Simulation summary

crystal & system & functional & remark & ΔE‡ from the separately adsorbed reactants [eV] \\
\hline
cyclo[C(C(C)(CH2))CCHC(CH2)CHCH]* + O* → cyclo[C(C(C)(CH2))CCC(CH2)CHCH]* + OH* on Ru(10-15) & - & rev-vdW-DF2 & this method missed its lab check; a lower minimum lies just before the saddle & 1.45 \\
reaction Mo(C6H6)2* + O* → Mo(C6H6)* + cyclo[CH(O)CHCHCHCHCH]* on Mo(110) precovered with 9.1 O per nm² & slab cell with a surface area of 1.75 nm² & r2SCAN+rVV10//rev-vdW-DF2 & the same calculation in rev-vdW-DF2 missed its lab check on clean surfaces' barriers; the barrier may be far too high, as the path may not begin at the reactant's lowest pose; a lower path, on which other bonds change too, may exist; DFT didn't follow the whole path & 1.69 \\